r2SCAN+rVV10//rev-vdW-DF2 predicts that the reaction Ir(acac)(CO)2(g) + 4 Al(CH3)3(g) → IrAl3(s) + AlH2(acac)(g) + 4 C2H2(g) + 2 CO(g) + 5 H2(g) + 4 CH4(g) (acac: acetylacetonate) (remark: this method missed its lab check, putting depositions too far uphill) has a ΔEel for the reaction of 8.09 eV, a ΔG at 200 °C with each gas at 1 bar of 1.00 eV, a ΔG at 300 °C with each gas at 1 bar of -0.21 eV and a ΔG at 400 °C with each gas at 1 bar of -1.41 eV. rev-vdW-DF2//r2SCAN+rVV10 gives the reaction O-H* + Ta(NMe2)5 → O-Ta(NMe2)4* + HNMe2 (Ta(NMe2)5 = pentakis(dimethylamido)tantalum) on amorphous SiO2 with 4.1 OH per nm² (1.45 nm² cell) (remark: not checked against measurements; one patch of a glass that a learned potential made; the slab has a lower form) a ΔE_rxn (separated reactants → adsorbed products) of -1.67 eV, a ΔEr for non-interacting reactants going to non-interacting products of -1.45 eV and an energy of desorption of the volatile product of 0.22 eV. DFT (r2SCAN) predicts that the Σ29 (423)[11-2] symmetric tilt grain boundary in fluorite NiSi2 (remark: not checked against measurements) has a grain-boundary energy γGB of 1.02 J/m2 and an excess volume per unit area of 0.40 Å. r2SCAN on HSE06 geometries gives a titanium dopant on a zirconium site (Ti(Zr)) in baddeleyite (ZrO2) (charge +1, spin 1/2, about C1 symmetry, nucleus: Zr with 7 O at 2.04 to 2.26 Å, 2.26 Å from the atom with the most spin) (remark: not checked against measurements; a lower, rearranged state exists) a quadrupolar coupling constant of ⁹¹Zr of -35.3 MHz.